{"compound": "GaScAl2N4", "space_group": "Cm", "method": "PBEsol", "cell volume per atom [Å³ per atom]": 9.3}
{"compound": "Au₂MgZn", "space_group": "P4/mmm, No. 123", "method": "LAK", "remark": "doubtful", "Fermi velocity averaged over the Fermi surface [10⁵ m/s]": 13.19}
{"compound": "CdZn3S4", "space_group": "R3m", "system": "at 0.5 GPa", "method": "HSE12", "cell volume per atom [Å³ per atom]": 21.0}
{"compound": "TaIrGa5", "space_group": "P4/mmm", "method": "PET-OMat-S (machine-learned potential)", "elastic modulus C44 [GPa]": 48.23, "Poisson's ratio (Hill)": 0.370, "longitudinal sound velocity vl (polycrystalline) [km s⁻¹]": 4.127, "transverse wave speed cT in a polycrystalline solid [km s⁻¹]": 1.876, "Debye temperature derived from elastic moduli [K]": 245.4}